interstitial H near the orthorhombic HfO2(100)/amorphous SiO2 interface (0.9 Å into the amorphous SiO2 from interface 1, bonded to 1 O at charge +1, bonded to 1 Si at charge -1) was studied in r²SCAN (remark: one site in one model; one charge is only metastable; the H stays a proton, with its electrons on the stack's own atoms; the same calculation in HSE06 missed its lab check), where its defect charge transition energy (+1/0) above the valence band edge of orthorhombic HfO2 equals 4.94 eV.